Relaxed structures from a DFT study of B on Si's site near the interface of pseudomorphic Si0.75Ge0.25 on Si(001)

They can include metastable forms and reference structures, such as a clean host or a free molecule. Learned potentials proposed many of the starting structures, and made any amorphous part.

A periodic cell (BGe60Si419, charge -1), relaxed in HSE06:
480
Lattice="12.174 12.174 0 -12.174 12.174 0 0 0 32.9198" pbc="T T T"
Si -0.611 1.855 0.689
Ge -1.831 5.474 0.711
Si 1.83 6.683 0.705
Si -6.705 7.927 0.702
Si 5.469 7.927 0.703
Ge -3.054 9.136 0.71
Ge 9.12 9.135 0.71
Ge 0.63 10.308 0.686
Si -7.904 11.566 0.712
Si 4.27 11.566 0.712
Si -4.26 12.773 0.683
Si 7.914 12.773 0.683
Si -0.61 14.029 0.688
Si -9.137 15.206 0.706
Si 3.037 15.205 0.707
Si -5.495 16.462 0.685
Si 6.679 16.463 0.685
Ge -1.83 17.648 0.711
Si 1.83 18.858 0.705
Ge 0.63 22.481 0.687
Ge 0.013 0.026 2.086
Si -1.205 3.632 2.105
Si 2.405 4.849 2.058
Si -6.067 6.111 2.052
Si 6.106 6.11 2.052
Si -2.422 7.31 2.119
Si 1.231 8.478 2.107
Si -7.318 9.739 2.086
Si 4.856 9.739 2.086
Si -3.704 10.98 2.086
Si 8.469 10.979 2.086
Ge 0.013 12.2 2.086
Si -8.515 13.39 2.078
Si 3.66 13.389 2.079
Ge -4.864 14.618 2.081
Ge 7.31 14.618 2.081
Si -1.204 15.806 2.105
Si 2.406 17.023 2.058
Si -2.422 19.484 2.119
Si 1.231 20.652 2.107
Ge 4.249 5.497 3.438
Si -4.263 6.711 3.438
Ge 4.249 17.671 3.439
Si -4.263 18.885 3.437
Si -3.01 3.03 3.479
Si 0.603 4.276 3.461
Si -0.592 7.893 3.478
Si -9.134 9.136 3.467
Si 3.04 9.137 3.467
Si -5.505 10.354 3.462
Si 6.668 10.353 3.463
Ge -1.869 11.569 3.499
Ge 10.305 11.569 3.499
Si -10.309 12.785 3.469
Si 1.865 12.785 3.469
Si -6.705 13.97 3.462
Si 5.469 13.97 3.463
Si -3.01 15.203 3.479
Si 0.604 16.449 3.461
Si -0.592 20.067 3.478
Si 3.61 7.32 4.844
Si -4.879 8.518 4.792
Si 7.294 8.516 4.792
Si -1.2 9.709 4.832
Si -9.706 10.975 4.826
Si 2.468 10.976 4.827
Si -6.086 12.177 4.842
Si 6.088 12.177 4.843
Si 3.61 19.494 4.844
Si -1.2 21.882 4.831
Ge 1.208 2.435 4.875
Ge -3.641 4.879 4.858
Si 0.005 6.077 4.86
Si -2.455 13.42 4.899
Si 9.719 13.42 4.9
Ge 1.211 14.609 4.875
Ge -7.305 15.8 4.881
Ge 4.869 15.8 4.881
Ge -3.64 17.054 4.857
Si 0.006 18.251 4.86
Si 1.822 6.681 6.23
Ge -6.694 7.884 6.21
Ge 5.479 7.882 6.212
Ge -3.039 9.08 6.21
Ge 0.62 10.37 6.228
Si -7.913 11.618 6.205
Si 4.261 11.618 6.207
Si -4.289 12.816 6.229
Si 7.886 12.816 6.23
Si 1.823 18.856 6.231
Ge -3.039 21.252 6.208
Ge 0.62 22.543 6.229
Si -0.643 1.827 6.28
Si 3.029 3.049 6.293
Si -1.79 5.464 6.26
Si -0.641 14.001 6.279
Si 3.031 15.223 6.295
Si -5.466 16.426 6.271
Si 6.708 16.426 6.271
Si -1.789 17.639 6.258
Si 2.428 4.877 7.632
Si -2.453 7.246 7.627
Si 1.208 8.498 7.588
Ge -7.293 9.787 7.607
Ge 4.882 9.788 7.607
Ge -3.633 10.979 7.624
Ge 8.541 10.977 7.621
Si -8.518 13.399 7.628
Si 3.659 13.4 7.632
Si -4.871 14.614 7.629
Si 7.303 14.614 7.631
Si -1.215 15.826 7.648
Si 2.429 17.052 7.633
Si -6.095 18.223 7.636
Si 6.079 18.225 7.633
Si -2.451 19.42 7.627
Si 1.208 20.672 7.59
Si -0.001 0.029 7.653
Si -1.219 3.651 7.652
Si 0 12.205 7.652
Si 0.614 4.265 9.013
Si 4.26 5.439 9.002
Si -4.272 6.646 8.984
Ge -0.619 7.916 9.012
Ge 3.004 9.143 9.009
Si -5.464 10.356 9.013
Si 6.713 10.356 9.012
Si -1.795 11.581 9.038
Si 10.377 11.575 9.036
Si -10.34 12.804 9
Si 1.834 12.808 9.001
Si -6.698 14.028 8.99
Si 5.48 14.028 8.996
Si -3.048 15.205 9.006
Si 9.122 15.204 9.012
Si 0.614 16.442 9.012
Si 4.261 17.618 9
Si -4.27 18.821 8.985
Ge -0.619 20.09 9.014
Ge 3.005 21.317 9.012
Si 1.253 2.451 10.372
Si -3.698 4.844 10.37
Si 0.025 6.075 10.395
Ge 3.658 7.266 10.419
Ge -4.861 8.501 10.389
Ge 7.318 8.504 10.389
Si -1.221 9.764 10.422
Si -9.801 10.987 10.386
Si 2.376 10.988 10.383
Ge -6.059 12.202 10.39
Ge 6.126 12.2 10.396
Si -2.438 13.394 10.384
Si 9.733 13.385 10.382
Si 1.255 14.631 10.372
Si -7.312 15.812 10.398
Si 4.865 15.82 10.396
Si -3.688 17.016 10.365
Si 0.027 18.251 10.398
Ge 3.657 19.44 10.423
Si -1.219 21.938 10.426
Ge -1.857 5.508 11.746
Ge -1.856 17.686 11.75
Ge -0.581 1.79 11.762
Si 3.041 3.042 11.781
Si 1.807 6.67 11.805
Si -6.677 7.872 11.812
Si 5.499 7.871 11.806
Si -3.037 9.162 11.79
Si 9.14 9.162 11.795
Si 0.608 10.344 11.781
Ge -7.955 11.576 11.778
Ge 4.221 11.58 11.774
Si -4.221 12.805 11.799
Si 7.963 12.797 11.813
Ge -0.58 13.985 11.769
Si 3.043 15.235 11.775
Si -5.488 16.429 11.762
Si 6.677 16.436 11.777
Si 1.806 18.85 11.812
Si 0.609 22.512 11.787
Si 1.239 8.524 13.135
Si -4.852 14.629 13.137
Si 7.322 14.629 13.14
Si 1.238 20.698 13.148
Ge -1.22 3.657 13.187
Si 2.447 4.86 13.161
Si -2.482 7.338 13.152
Ge -7.302 9.708 13.201
Ge 4.883 9.713 13.195
Si -3.646 10.972 13.164
Si 8.55 10.966 13.186
Si 0.011 12.136 13.175
Si -8.576 13.398 13.179
Si 3.61 13.418 13.158
Ge -1.208 15.853 13.21
Si 2.446 17.043 13.17
Si -6.078 18.234 13.169
Si 6.075 18.24 13.19
Si -2.473 19.515 13.157
Si 0.013 24.301 13.184
Si 0.649 4.249 14.535
Si 4.263 5.476 14.536
Si -4.274 6.702 14.54
Ge -0.623 7.943 14.521
Si -1.822 11.557 14.527
Si 1.827 12.753 14.53
Ge -6.698 14.001 14.538
Ge 5.473 14.01 14.54
Si -4.269 18.877 14.536
Ge -0.622 20.118 14.537
Si 3.019 9.106 14.564
Si -5.443 10.357 14.56
Si 6.737 10.359 14.565
Si 10.382 11.531 14.563
Si -10.353 12.71 14.562
Si 9.092 15.243 14.552
Si -3.083 15.252 14.551
Si 0.656 16.467 14.567
Si 4.235 17.675 14.571
Si 3.017 21.278 14.58
Ge 1.23 2.406 15.929
Si -3.664 4.886 15.917
Ge 0.02 6.067 15.938
Si 3.661 7.295 15.915
Si -4.869 8.521 15.914
Si 7.322 8.526 15.914
Si -1.233 9.771 15.933
Si 2.43 10.946 15.909
Si -6.097 12.147 15.934
Si 6.085 12.155 15.932
Ge -2.459 13.396 15.921
Ge 9.724 13.388 15.92
Ge 1.231 14.6 15.93
Si -7.301 15.855 15.932
Si 4.864 15.864 15.933
Si -3.656 17.069 15.919
Si -9.783 10.896 15.966
Ge 0.063 18.29 15.996
Si 3.598 19.48 15.973
Si -1.169 21.933 15.991
Si -0.602 1.781 17.329
Si -1.846 5.447 17.302
Si 1.867 6.7 17.314
Si -6.707 7.927 17.269
Si 5.488 7.925 17.27
Si -3.051 9.124 17.284
Si 0.604 10.36 17.282
Si -7.93 11.537 17.275
Si 4.246 11.572 17.279
Si -4.301 12.765 17.31
Si 7.882 12.765 17.314
Si -0.62 14.01 17.323
Si -9.095 15.22 17.308
Si 3.06 15.275 17.314
Si -5.473 16.453 17.283
Si 6.692 16.454 17.287
Si -1.841 17.656 17.298
Si -3.029 21.296 17.282
Si 0.679 22.315 17.443
Si 1.792 19.093 17.474
Si -6.1 6.103 18.643
Si -2.436 7.295 18.645
Si 1.222 8.532 18.645
Si 4.868 9.746 18.639
Si -8.518 13.373 18.645
Si 3.649 13.414 18.642
Si -4.878 14.616 18.647
Si 7.296 14.616 18.645
Si 2.418 17.122 18.648
Si -6.059 18.284 18.645
B 1.223 20.705 18.648
Si 0.024 24.269 18.641
Si -1.215 3.625 18.661
Si 2.455 4.868 18.664
Si -7.383 9.71 18.656
Si -3.688 10.935 18.657
Si 8.527 10.942 18.654
Si -0.011 12.173 18.657
Si -1.222 15.841 18.664
Si -2.357 19.506 18.66
Si -0.391 20.159 19.843
Si 2.831 21.238 19.848
Si 0.614 4.26 20.009
Si 4.287 5.487 20.011
Si -4.27 6.7 20.003
Si -0.607 7.911 20
Si 3.046 9.138 20.007
Si -5.531 10.326 20.001
Si 6.696 10.343 20.006
Si -1.848 11.556 20.006
Si 10.36 11.553 20.009
Si -10.352 12.77 20.005
Si 1.823 12.791 20.005
Si -6.699 13.995 20.007
Si 5.475 14.004 20.01
Si -3.049 15.218 20.01
Si 9.124 15.21 20.013
Si 0.616 16.455 20.011
Si 4.252 17.665 20.015
Si -4.215 18.891 19.997
Si -9.748 10.903 21.309
Si 0.012 18.323 21.309
Si 3.608 19.522 21.311
Si -1.174 21.87 21.308
Si 1.219 2.428 21.36
Si -3.658 4.871 21.361
Si 0.002 6.088 21.364
Si 3.657 7.309 21.366
Si -4.884 8.522 21.366
Si 7.312 8.52 21.366
Si -1.224 9.735 21.363
Si 2.437 10.964 21.364
Si -6.093 12.165 21.363
Si 6.089 12.174 21.363
Si -2.442 13.388 21.365
Si 9.74 13.381 21.363
Si 1.215 14.619 21.36
Si -7.299 15.826 21.366
Si 4.866 15.833 21.364
Si -3.649 17.053 21.361
Si -0.609 1.825 22.721
Si 3.042 3.043 22.72
Si -1.829 5.479 22.72
Si 1.828 6.697 22.723
Si -6.732 7.921 22.694
Si 5.484 7.914 22.724
Si -3.052 9.129 22.722
Si 0.606 10.351 22.72
Si -7.935 11.541 22.691
Si 4.263 11.569 22.724
Si -4.267 12.776 22.722
Si 7.916 12.778 22.724
Si -0.611 14.004 22.718
Si 3.041 15.222 22.723
Si -5.473 16.437 22.723
Si 6.692 16.435 22.724
Si -1.805 17.68 22.687
Si 1.826 18.872 22.707
Si -3.01 21.296 22.691
Si 0.608 22.524 22.704
Si -1.219 3.652 24.08
Si 2.434 4.869 24.081
Si 6.087 6.086 24.084
Si -2.44 7.304 24.081
Si 1.216 8.525 24.081
Si -7.309 9.74 24.073
Si 4.873 9.74 24.081
Si 8.54 10.944 24.065
Si -3.653 10.956 24.086
Si -0.003 12.178 24.081
Si -8.529 13.375 24.061
Si 3.651 13.395 24.082
Si -4.869 14.607 24.079
Si 7.305 14.607 24.081
Si -1.213 15.846 24.06
Si 2.43 17.052 24.076
Si 6.068 18.271 24.064
Si -2.431 19.478 24.073
Si 1.216 20.699 24.069
Si 0.001 24.343 24.075
Si 0.607 4.263 25.442
Si 4.26 5.477 25.441
Si -4.274 6.697 25.43
Si -0.612 7.915 25.441
Si 3.044 9.133 25.439
Si -5.485 10.346 25.438
Si 6.708 10.344 25.431
Si -1.827 11.568 25.444
Si 10.351 11.566 25.439
Si -10.35 12.784 25.435
Si 1.825 12.786 25.441
Si -6.703 13.991 25.427
Si 5.479 13.999 25.441
Si -3.037 15.225 25.428
Si 9.129 15.216 25.442
Si 0.607 16.44 25.436
Si 4.256 17.653 25.437
Si -4.255 18.869 25.437
Si -0.607 20.089 25.435
Si 3.039 21.306 25.434
Si 1.218 2.436 26.8
Si -3.662 4.87 26.796
Si -0.003 6.089 26.803
Si 3.651 7.305 26.797
Si -4.871 8.521 26.798
Si 7.309 8.519 26.798
Si -1.218 9.741 26.803
Si -9.739 10.959 26.796
Si 2.436 10.96 26.8
Si -6.091 12.173 26.797
Si 6.091 12.169 26.795
Si -2.433 13.4 26.799
Si 9.74 13.391 26.803
Si 1.216 14.615 26.8
Si -7.307 15.818 26.793
Si 4.868 15.827 26.797
Si -3.654 17.04 26.798
Si -0.003 18.264 26.799
Si 3.649 19.481 26.794
Si -1.216 21.913 26.8
Si -0.607 1.829 28.164
Si 3.044 3.045 28.16
Si -1.834 5.476 28.158
Si 1.826 6.699 28.161
Si -6.698 7.91 28.155
Si 5.48 7.91 28.154
Si -3.046 9.132 28.161
Si 9.131 9.132 28.162
Si 0.611 10.35 28.161
Si -7.916 11.567 28.162
Si 4.263 11.566 28.16
Si -4.265 12.786 28.156
Si 7.91 12.782 28.162
Si -0.607 14.005 28.164
Si 3.045 15.22 28.16
Si -5.483 16.428 28.157
Si 6.69 16.432 28.163
Si -1.829 17.649 28.16
Si 1.826 18.873 28.158
Si 0.611 22.524 28.158
Si -1.22 3.654 29.528
Si 2.436 4.873 29.52
Si 6.078 6.081 29.516
Si -2.442 7.302 29.518
Si 1.221 8.525 29.523
Si -7.302 9.735 29.514
Si 4.873 9.734 29.514
Si -3.654 10.962 29.521
Si 8.521 10.959 29.524
Si -12.169 12.175 29.52
Si 0.005 12.177 29.52
Si -8.522 13.395 29.525
Si 3.654 13.395 29.523
Si -4.876 14.605 29.524
Si 7.298 14.605 29.525
Si -1.218 15.829 29.53
Si 2.436 17.048 29.52
Si 6.077 18.258 29.52
Si -2.441 19.474 29.517
Si 1.221 20.699 29.52
Si 0.615 4.265 30.883
Si 4.256 5.48 30.891
Si -4.273 6.697 30.876
Si -0.611 7.908 30.87
Si -9.12 9.126 30.882
Si 3.055 9.125 30.882
Si 6.691 10.349 30.881
Si -5.484 10.351 30.88
Si -1.823 11.574 30.878
Si 10.352 11.574 30.879
Si -10.346 12.784 30.887
Si 1.83 12.784 30.886
Si -6.7 14.001 30.895
Si 5.474 14.001 30.895
Si -3.051 15.213 30.885
Si 9.123 15.213 30.886
Si 0.616 16.439 30.885
Si 4.255 17.654 30.892
Si -4.273 18.869 30.875
Si -0.61 20.082 30.87
Si 1.219 2.438 32.248
Si -3.68 4.867 32.231
Si 0.019 6.098 32.239
Si -4.9 8.516 32.235
Si 7.273 8.514 32.235
Si -1.222 9.736 32.213
Si -9.699 10.961 32.234
Si 2.476 10.961 32.234
Si 1.221 14.612 32.248
Si -3.68 17.04 32.231
Si 0.02 18.272 32.24
Si -1.221 21.909 32.214
Si 3.65 7.304 32.261
Si -6.088 12.171 32.253
Si 6.086 12.171 32.253
Si -2.432 13.392 32.253
Si 9.742 13.392 32.254
Si -7.318 15.828 32.258
Si 4.856 15.828 32.258
Si 3.649 19.479 32.261
